compound, case, theory, remark, result
SiGe (F-43m) with N on 3.7% of the Si sites (8.7×10²⁰ cm⁻³), "ordered alloy, periodic array of neutral dopants, at the undoped r2SCAN lattice, no spin-orbit coupling", HSE06 on r2SCAN geometries, not checked against measurements; one dopant per cell can't show mixed charge states, ratio of free-carrier concentration in the host bands to dopant concentration 0.00
"Ge-doped Si (Fd-3m, 9.2×10²⁰ cm⁻³, 1.85 at.% substitutional Ge)", "without spin-orbit coupling, periodic arrangement of neutral dopant atoms, undoped bulk r2SCAN cell dimensions", TASK on r2SCAN geometries, not checked against measurements, ratio of free-carrier concentration in the host bands to dopant concentration 0.00
β-Ga2O3:Mo (C2/m) with [Mo] = 1.6×10²¹ cm⁻³ (4.17% of the Ga sites), "periodically repeated neutral dopants, site with 6 O neighbors, r2SCAN lattice constants of the pristine host, no SOC", r2SCAN, not checked against measurements; one dopant per cell can't show mixed charge states, ratio of free-carrier concentration in the host bands to dopant concentration 0.00
"N-doped GaAs (F-43m, 6.25% of As sites substituted, 1.4×10²¹ cm⁻³)", "without spin-orbit coupling, periodic arrangement of neutral dopant atoms, undoped bulk r2SCAN cell dimensions", LAK on r2SCAN geometries, not checked against measurements, ratio of free-carrier concentration in the host bands to dopant concentration 0.00
SiGe (F-43m) with C on 3.12% of the Ge sites (7.3×10²⁰ cm⁻³), "ordered alloy, periodic array of neutral dopants, at the undoped r2SCAN lattice, no spin-orbit coupling", r2SCAN, not checked against measurements, ratio of free-carrier concentration in the host bands to dopant concentration 0.00
"Si-substituted SnO2 (P42/mnm, 2.08% of the Sn sublattice, dopant concentration 5.7×10²⁰ cm⁻³)", "without spin-orbit coupling, periodic arrangement of neutral dopant atoms, undoped bulk r2SCAN cell dimensions", r2SCAN, not checked against measurements, ratio of free-carrier concentration in the host bands to dopant concentration 0.00
"ZnO (hexagonal, P63mc) with 2.78% Sr occupancy on the Zn site (1.2×10²¹ cm⁻³)", "without spin-orbit coupling, periodic arrangement of neutral dopant atoms, undoped bulk r2SCAN cell dimensions", HSE06 on r2SCAN geometries, not checked against measurements, ratio of free-carrier concentration in the host bands to dopant concentration 0.00; theoretical undoped host band gap 2.514 eV; theoretical gap between occupied and unoccupied bands of the doped supercell at the sampled k-points 2.587 eV
SnO2 (P42/mnm) with Mo on 6.25% of the Sn sites (1.7×10²¹ cm⁻³), "periodic array of neutral dopants, at the undoped r2SCAN lattice, no spin-orbit coupling", LAK on r2SCAN geometries, not checked against measurements; one dopant per cell can't show mixed charge states, ratio of free-carrier concentration in the host bands to dopant concentration 0.00
β-Ga2O3:Lu (C2/m) with [Lu] = 3.2×10²¹ cm⁻³ (8.33% of the Ga sites), "periodically repeated neutral dopants, site with 6 O neighbors, r2SCAN lattice constants of the pristine host, no SOC", r2SCAN, not checked against measurements, ratio of free-carrier concentration in the host bands to dopant concentration 0.00
Ge (Fd-3m) with N on 1.85% of the Ge sites (8.1×10²⁰ cm⁻³), "periodic array of neutral dopants, at the undoped r2SCAN lattice, no spin-orbit coupling, conduction band edge taken at L", LAK on r2SCAN geometries, not checked against measurements; one dopant per cell can't show mixed charge states, ratio of free-carrier concentration in the host bands to dopant concentration 0.00
4H polytype of SiC (P6₃mc) with germanium substituted for 2.78% of its silicon atoms (1.3×10²¹ dopants per cm³), "ordered neutral h-site dopants, 4 C neighbors, undoped-host lattice (r2SCAN), site sym. 3m, w/o SOC", r2SCAN, "not checked against measurements; another form is close in energy, and other methods may prefer it", ratio of free-carrier concentration in the host bands to dopant concentration 0.00
"Ga-site-doped InGaZnO4 (R3m, Sb/(Sb + Ga) = 4 at.%, N_Sb = 4.9×10²⁰ cm⁻³)", "layered Ga/Zn ordering, periodically repeated neutral impurities, r2SCAN lattice of the pure host crystal, spin-orbit coupling not included", TASK on r2SCAN geometries, not checked against measurements; one dopant per cell can't show mixed charge states, ratio of free-carrier concentration in the host bands to dopant concentration 0.00
"cubic SiC (3C, F-43m) doped with 7.6×10²⁰ cm⁻³ Sn (1.56% of the C sites)", "without spin-orbit coupling, periodic arrangement of neutral dopant atoms, undoped bulk r2SCAN cell dimensions", TASK on r2SCAN geometries, not checked against measurements, ratio of free-carrier concentration in the host bands to dopant concentration 0.00
"Ge-substituted SnO2 (P42/mnm, 3.12% of the Sn sublattice, dopant concentration 8.6×10²⁰ cm⁻³)", "without spin-orbit coupling, periodic arrangement of neutral dopant atoms, undoped bulk r2SCAN cell dimensions", r2SCAN, not checked against measurements, ratio of free-carrier concentration in the host bands to dopant concentration 0.00
SnO2 (P42/mnm) with Se on 2.08% of the O sites (1.1×10²¹ cm⁻³), "periodic array of neutral dopants, at the undoped r2SCAN lattice, site symmetry m, no spin-orbit coupling", LAK on r2SCAN geometries, "not checked against measurements; another form is close in energy, and other methods may prefer it", ratio of free-carrier concentration in the host bands to dopant concentration 0.00
4H polytype of SiC (P6₃mc) with indium substituted for 6.25% of its carbon atoms (3.0×10²¹ dopants per cm³), "ordered neutral h-site dopants, 4 Si neighbors, undoped-host lattice (r2SCAN), site sym. 3m, w/o SOC", TASK on r2SCAN geometries, "not checked against measurements; another form is close in energy, and other methods may prefer it; one dopant per cell can't show mixed charge states", ratio of free-carrier concentration in the host bands to dopant concentration 0.00
3C-SiC (F-43m) with Al on 3.7% of the C sites (1.8×10²¹ cm⁻³), "periodic array of neutral dopants, at the undoped r2SCAN lattice, no spin-orbit coupling", r2SCAN, not checked against measurements; one dopant per cell can't show mixed charge states, ratio of free-carrier concentration in the host bands to dopant concentration 0.00
"Si-doped Ge (Fd-3m, 3.4×10²⁰ cm⁻³, 0.781 at.% substitutional Si)", "periodic charge-neutral doping, pristine r2SCAN lattice constants, SOC not included, using the L-valley conduction band edge", HSE06 on r2SCAN geometries, not checked against measurements, ratio of free-carrier concentration in the host bands to dopant concentration 0.00; theoretical gap between occupied and unoccupied bands of the doped supercell at the sampled k-points 0.709 eV
4H-SiC (P63mc) with Te on 6.25% of the C sites (3.0×10²¹ cm⁻³), "periodic array of neutral dopants, site beside 4 Si (hexagonal), at the undoped r2SCAN lattice, site symmetry 3m, no spin-orbit coupling", TASK on r2SCAN geometries, "not checked against measurements; another form is close in energy, and other methods may prefer it; one dopant per cell can't show mixed charge states", ratio of free-carrier concentration in the host bands to dopant concentration 0.00
β-Ga2O3:Tl (C2/m) with [Tl] = 1.6×10²¹ cm⁻³ (4.17% of the Ga sites), "charge-neutral periodic doping, site bonded to 6 oxygen atoms, cell fixed to the undoped r2SCAN lattice, dopant site symmetry m, no spin-orbit interaction", r2SCAN, not checked against measurements, ratio of free-carrier concentration in the host bands to dopant concentration 0.00
"Ga-site-doped InGaZnO4 (R3m, Al/(Al + Ga) = 6.25 at.%, N_Al = 7.7×10²⁰ cm⁻³)", "layered Ga/Zn ordering, periodically repeated neutral impurities, r2SCAN lattice of the pure host crystal, spin-orbit coupling not included", LAK on r2SCAN geometries, not checked against measurements, ratio of free-carrier concentration in the host bands to dopant concentration 0.00
β-Ga2O3:La (C2/m) with [La] = 1.6×10²¹ cm⁻³ (4.17% of the Ga sites), "charge-neutral periodic doping, site bonded to 6 oxygen atoms, cell fixed to the undoped r2SCAN lattice, dopant site symmetry m, no spin-orbit interaction", HSE06 on r2SCAN geometries, not checked against measurements, ratio of free-carrier concentration in the host bands to dopant concentration 0.00; theoretical undoped host band gap 4.149 eV
"N-doped SiGe (F-43m, 2.2×10²⁰ cm⁻³, 0.926% of Si sites substituted)", "ordered alloy, neutral dopants in a periodic supercell, undoped r2SCAN lattice parameters, without SOC", r2SCAN, not checked against measurements; one dopant per cell can't show mixed charge states, ratio of free-carrier concentration in the host bands to dopant concentration 0.00
Si3Ge (P-4m2) with N on 12.5% of the Ge sites (1.5×10²¹ cm⁻³), "ordered alloy, periodic array of neutral dopants, at the undoped r2SCAN lattice, site symmetry m, no spin-orbit coupling", LAK on r2SCAN geometries, "not checked against measurements; another form is close in energy, and other methods may prefer it; one dopant per cell can't show mixed charge states", ratio of free-carrier concentration in the host bands to dopant concentration 0.00